Simulation summary

monoclinic Bi2SiO5 (bismuth metasilicate) (C2/c) by r2SCAN → oxygen 2p occupation number per atom 5.1, mean energy of the filled oxygen 2p states measured from the valence band edge -2.71 eV
triclinic C18H15ClN4O2 (P-1) by r2SCAN+rVV10 → carbon 2p occupation number per atom 2.7, mean energy of the filled carbon 2p states measured from the valence band edge -5.42 eV, hydrogen 1s occupation number per atom 0.6, mean energy of the filled hydrogen 1s states measured from the valence band edge -6.54 eV, oxygen 2p occupation number per atom 4.8, mean energy of the filled oxygen 2p states measured from the valence band edge -4.77 eV
orthorhombic SrAg2GeTe4 (I222) by r2SCAN+rVV10 → silver 4d occupation number per atom 9.9, mean energy of the filled silver 4d states measured from the Fermi level -4.64 eV, germanium 4s occupation number per atom 1.4, mean energy of the filled germanium 4s states measured from the Fermi level -10.10 eV, germanium 4p occupation number per atom 2.5, tellurium 5s occupation number per atom 1.8
tetragonal Nb3Si (I-4) by r2SCAN → niobium 4d occupation number per atom 4.2, mean energy of the filled niobium 4d states measured from the Fermi level -2.04 eV, silicon 3p occupation number per atom 2.9, mean energy of the filled silicon 3p states measured from the Fermi level -3.37 eV
C4H6AgN3 (I-42d) by r2SCAN+rVV10 → silver 4d occupation number per atom 9.8, mean energy of the filled silver 4d states measured from the valence band edge -2.65 eV, carbon 2p occupation number per atom 2.7, mean energy of the filled carbon 2p states measured from the valence band edge -5.94 eV, nitrogen 2p occupation number per atom 3.6, mean energy of the filled nitrogen 2p states measured from the valence band edge -4.98 eV
monoclinic La4Mg3Co2 (P2/m) by r2SCAN → lanthanum 5d occupation number per atom 2.7, mean energy of the filled lanthanum 5d states measured from the Fermi level -1.49 eV, lanthanum 4f occupation number per atom 0.1, mean energy of the filled lanthanum 4f states measured from the Fermi level -1.09 eV, cobalt 3d occupation number per atom 7.8, mean energy of the filled cobalt 3d states measured from the Fermi level -1.89 eV
orthorhombic ZrTaAs (Pnma) by r2SCAN → arsenic 4p occupation number per atom 3.6, mean energy of the filled arsenic 4p states measured from the Fermi level -4.92 eV
tetragonal BaTb2PdO5 (P4/mbm) by r2SCAN → barium 5p occupation number per atom 5.9, mean energy of the filled barium 5p states measured from the valence band edge -11.46 eV, terbium 5d occupation number per atom 1.3, mean energy of the filled terbium 5d states measured from the valence band edge -3.03 eV, palladium 4d occupation number per atom 8.6, mean energy of the filled palladium 4d states measured from the valence band edge -2.42 eV
monoclinic Sc2Mn2Ge2C (C2/m) by r2SCAN → germanium 4p occupation number per atom 3.2, mean energy of the filled germanium 4p states measured from the Fermi level -3.45 eV, carbon 2p occupation number per atom 3.5, mean energy of the filled carbon 2p states measured from the Fermi level -3.71 eV
KMgI2Cl (P21/m) by r2SCAN+rVV10 → potassium 3p occupation number per atom 6.0, mean energy of the filled potassium 3p states measured from the valence band edge -12.41 eV, iodine 5p occupation number per atom 5.7, mean energy of the filled iodine 5p states measured from the valence band edge -1.33 eV, chlorine 3p occupation number per atom 5.8, mean energy of the filled chlorine 3p states measured from the valence band edge -1.92 eV
cubic TiVRu2 (Fm-3m) by r2SCAN → titanium 3d occupation number per atom 2.8, mean energy of the filled titanium 3d states measured from the Fermi level -3.08 eV, vanadium 3d occupation number per atom 3.7, mean energy of the filled vanadium 3d states measured from the Fermi level -2.77 eV, ruthenium 4d occupation number per atom 7.3, mean energy of the filled ruthenium 4d states measured from the Fermi level -3.44 eV
orthorhombic La5YGa6 (Cmmm) by r2SCAN → lanthanum 5d occupation number per atom 2.2, mean energy of the filled lanthanum 5d states measured from the Fermi level -1.99 eV, lanthanum 4f occupation number per atom 0.2, mean energy of the filled lanthanum 4f states measured from the Fermi level -1.05 eV, yttrium 4d occupation number per atom 1.9, mean energy of the filled yttrium 4d states measured from the Fermi level -2.01 eV
orthorhombic Zr2Ir2Zn (Immm) by r2SCAN → zirconium 4d occupation number per atom 3.0, mean energy of the filled zirconium 4d states measured from the Fermi level -2.67 eV, iridium 5d occupation number per atom 8.1, mean energy of the filled iridium 5d states measured from the Fermi level -3.13 eV, zinc 3d occupation number per atom 9.9, mean energy of the filled zinc 3d states measured from the Fermi level -7.42 eV
tetragonal LaCeOs2P2O2 (P4mm) by r2SCAN → cerium 4f occupation number per atom 1.1, mean energy of the filled cerium 4f states measured from the Fermi level -0.99 eV, osmium 5d occupation number per atom 7.2, mean energy of the filled osmium 5d states measured from the Fermi level -3.07 eV, phosphorus 3p occupation number per atom 3.4, mean energy of the filled phosphorus 3p states measured from the Fermi level -4.77 eV
tetragonal ScPd9Al2 (P4/mmm) by r2SCAN → scandium 3d occupation number per atom 1.7, mean energy of the filled scandium 3d states measured from the Fermi level -2.49 eV, palladium 4d occupation number per atom 9.3, mean energy of the filled palladium 4d states measured from the Fermi level -2.79 eV, aluminum 3p occupation number per atom 1.9, mean energy of the filled aluminum 3p states measured from the Fermi level -3.90 eV
orthorhombic Ba2AuZn3 (Fmmm) by r2SCAN → barium 5p occupation number per atom 6.0, mean energy of the filled barium 5p states measured from the Fermi level -14.00 eV, gold 5d occupation number per atom 9.8, mean energy of the filled gold 5d states measured from the Fermi level -4.65 eV, zinc 3d occupation number per atom 10, mean energy of the filled zinc 3d states measured from the Fermi level -7.47 eV
monoclinic Cu2RhSeS2 (C2/m) by r2SCAN → copper 3d occupation number per atom 9.6, mean energy of the filled copper 3d states measured from the Fermi level -2.70 eV, rhodium 4d occupation number per atom 7.9, mean energy of the filled rhodium 4d states measured from the Fermi level -2.97 eV, selenium 4p occupation number per atom 4.5, mean energy of the filled selenium 4p states measured from the Fermi level -4.25 eV
orthorhombic La6MgCo2 (Immm) by r2SCAN → lanthanum 5d occupation number per atom 2.4, mean energy of the filled lanthanum 5d states measured from the Fermi level -1.33 eV, lanthanum 4f occupation number per atom 0.2, mean energy of the filled lanthanum 4f states measured from the Fermi level -1.22 eV, cobalt 3d occupation number per atom 7.9, mean energy of the filled cobalt 3d states measured from the Fermi level -1.63 eV
cubic NbWZn4 (F-43m) by r2SCAN → niobium 4d occupation number per atom 4.8, mean energy of the filled niobium 4d states measured from the Fermi level -2.03 eV, tungsten 5d occupation number per atom 5.5, mean energy of the filled tungsten 5d states measured from the Fermi level -1.81 eV, zinc 3d occupation number per atom 9.9, mean energy of the filled zinc 3d states measured from the Fermi level -7.64 eV
Pb2Cu(OH)4Cl2 (P4mm) by r2SCAN+U+rVV10 → lead 6s occupation number per atom 1.9, mean energy of the filled lead 6s states measured from the valence band edge -5.32 eV, lead 6p occupation number per atom 1.0, mean energy of the filled lead 6p states measured from the valence band edge -2.80 eV, copper 3d occupation number per atom 9.2, mean energy of the filled copper 3d states measured from the valence band edge -3.19 eV
Ba2MnTe3 (Pnma) by r2SCAN+rVV10 → barium 5p occupation number per atom 6.0, mean energy of the filled barium 5p states measured from the valence band edge -13.02 eV, manganese 3d occupation number per atom 5.4, mean energy of the filled manganese 3d states measured from the valence band edge -2.94 eV, tellurium 5s occupation number per atom 1.9, mean energy of the filled tellurium 5s states measured from the valence band edge -10.10 eV
triclinic PtC10N2H8Cl4 ((2,2'-bipyridine)tetrachloroplatinum(IV)) (P-1) by r2SCAN+rVV10 → nitrogen 2p occupation number per atom 3.4, mean energy of the filled nitrogen 2p states measured from the valence band edge -6.15 eV, hydrogen 1s occupation number per atom 0.7, mean energy of the filled hydrogen 1s states measured from the valence band edge -6.67 eV, platinum 5d occupation number per atom 8.5, mean energy of the filled platinum 5d states measured from the valence band edge -1.77 eV
monoclinic BiCd(BF4)F6 (P2_1/c) by r2SCAN → boron 2p occupation number per atom 0.8, mean energy of the filled boron 2p states measured from the valence band edge -4.19 eV, fluorine 2p occupation number per atom 5.6, mean energy of the filled fluorine 2p states measured from the valence band edge -1.48 eV
orthorhombic ThV2O6(SeO3) (Pbcm) by r2SCAN → thorium 6d occupation number per atom 1.3, mean energy of the filled thorium 6d states measured from the valence band edge -3.52 eV, thorium 5f occupation number per atom 0.5, mean energy of the filled thorium 5f states measured from the valence band edge -2.32 eV, vanadium 3d occupation number per atom 2.9, mean energy of the filled vanadium 3d states measured from the valence band edge -3.52 eV
orthorhombic Cs2ScInTe4 (Fddd) by r2SCAN+rVV10 → cesium 5p occupation number per atom 6.0, mean energy of the filled cesium 5p states measured from the valence band edge -8.42 eV, scandium 3d occupation number per atom 1.7, mean energy of the filled scandium 3d states measured from the valence band edge -1.39 eV, indium 5s occupation number per atom 1.1, mean energy of the filled indium 5s states measured from the valence band edge -5.94 eV
monoclinic NaTl4Cl5 (C2/m) by r2SCAN+rVV10 → thallium 6s occupation number per atom 1.9, mean energy of the filled thallium 6s states measured from the valence band edge -3.35 eV, thallium 6p occupation number per atom 0.8, chlorine 3p occupation number per atom 5.5, mean energy of the filled chlorine 3p states measured from the valence band edge -1.98 eV
monoclinic YCu2As2O4Se2 (C2/m) by r2SCAN → arsenic 4p occupation number per atom 1.8, mean energy of the filled arsenic 4p states measured from the Fermi level -4.78 eV, oxygen 2p occupation number per atom 4.9, mean energy of the filled oxygen 2p states measured from the Fermi level -4.08 eV, selenium 4p occupation number per atom 4.7, mean energy of the filled selenium 4p states measured from the Fermi level -3.29 eV
monoclinic Cu3NiBr8 (C2/m) by r2SCAN+U+rVV10 → copper 3d occupation number per atom 9.5, mean energy of the filled copper 3d states measured from the valence band edge -3.56 eV, nickel 3d occupation number per atom 8.3, mean energy of the filled nickel 3d states measured from the valence band edge -3.64 eV, bromine 4p occupation number per atom 5.4, mean energy of the filled bromine 4p states measured from the valence band edge -2.33 eV
orthorhombic SrAc3Fe4O12 (Amm2) by r2SCAN+U → iron 3d occupation number per atom 5.6, mean energy of the filled iron 3d states measured from the Fermi level -6.00 eV, actinium 6d occupation number per atom 1.1, mean energy of the filled actinium 6d states measured from the Fermi level -3.34 eV, actinium 5f occupation number per atom 0.4, mean energy of the filled actinium 5f states measured from the Fermi level -3.03 eV
CaLa2Au (P4mm) by r2SCAN → lanthanum 5d occupation number per atom 2.4, mean energy of the filled lanthanum 5d states measured from the Fermi level -0.98 eV, lanthanum 4f occupation number per atom 0.1, mean energy of the filled lanthanum 4f states measured from the Fermi level -0.96 eV, gold 5d occupation number per atom 9.7, mean energy of the filled gold 5d states measured from the Fermi level -4.79 eV
Sr2H3I (P-3m1) by r2SCAN → hydrogen 1s occupation number per atom 1.7, mean energy of the filled hydrogen 1s states measured from the valence band edge -2.72 eV, iodine 5p occupation number per atom 5.7, mean energy of the filled iodine 5p states measured from the valence band edge -3.61 eV
tetragonal In3Ga12Sn (P4/mmm) by r2SCAN → indium 5s occupation number per atom 1.1, mean energy of the filled indium 5s states measured from the Fermi level -4.71 eV, indium 5p occupation number per atom 1.7, mean energy of the filled indium 5p states measured from the Fermi level -4.20 eV, gallium 4s occupation number per atom 1.3, mean energy of the filled gallium 4s states measured from the Fermi level -5.24 eV